Al5N2As3 (space group R3m, No. 160), fixed Ga5N2As3 cell by GGA-PBEsol → minimum optical phonon frequency ω_min at the Γ point (imaginary modes negative) 52.61 cm-1
GaAl2N3 (space group P3m1, No. 156), biaxial ε∥ = -1%, (0001) plane by GGA-PBEsol → minimum optical phonon frequency ω_min at the Γ point (imaginary modes negative) 143.6 cm-1, average lattice thermal conductivity at 300 K 140.9 W/m·K, κ_lat ⊥ c at 300 K 170.1 W/m·K, phonon thermal conductivity along the c-axis at 300 K 82.48 W/m·K, isotopically pure lattice thermal conductivity κ_pure at 300 K, averaged over x, y and z 148.9 W/m·K
TiAu4 (space group I4/m) by GGA-PBEsol → minimum optical phonon frequency ω_min at the Γ point (imaginary modes negative) 72.36 cm-1
SrCaNI (space group P63mc, No. 186) by GGA-PBEsol → minimum optical phonon frequency ω_min at the Γ point (imaginary modes negative) 49.18 cm-1, mean high-frequency relative permittivity 5.822, average lattice thermal conductivity at 300 K 2.767 W/m·K, κ_lat ⊥ c at 300 K 3.152 W/m·K, phonon thermal conductivity along the c-axis at 300 K 1.998 W/m·K, isotopically pure lattice thermal conductivity κ_pure at 300 K, averaged over x, y and z 2.772 W/m·K
MnIn (space group P4/mmm, No. 123) by GGA-PBEsol → minimum optical phonon frequency ω_min at the Γ point (imaginary modes negative) 164.9 cm-1
TiSnTe4 (space group P3m1, No. 156), biaxial ε∥ = -1.5%, (0001) plane by r2SCAN+rVV10 → minimum optical phonon frequency ω_min at the Γ point (imaginary modes negative) 16.05 cm-1
K2BaSnI6 (space group R3, No. 146), -1.6% axial strain in the [11-20] direction by HSE06 → minimum optical phonon frequency ω_min at the Γ point (imaginary modes negative) 28.78 cm-1
Hf5Co3 (space group P4/mmm, No. 123) by SevenNet-0 (machine-learned potential) → minimum optical phonon frequency ω_min at the Γ point (imaginary modes negative) 29.78 cm-1
Ti2Rh4SiGe (space group Cmmm, No. 65), under biaxial strain of +1.5% in the (001) plane, other dimensions fixed by PET-OMat-S (machine-learned potential) → minimum optical phonon frequency ω_min at the Γ point (imaginary modes negative) -36.04 cm-1
Zn3CoN (space group P4/mmm, No. 123), +2% axial strain in the [001] direction by r²SCAN → minimum optical phonon frequency ω_min at the Γ point (imaginary modes negative) -103.6 cm-1
TlCdFCl2 (space group P21/m, No. 11) by rVV10 → minimum optical phonon frequency ω_min at the Γ point (imaginary modes negative) 33.41 cm-1
ScCoPdIn (space group F-43m, No. 216) by HSE06 → minimum optical phonon frequency ω_min at the Γ point (imaginary modes negative) 132.0 cm-1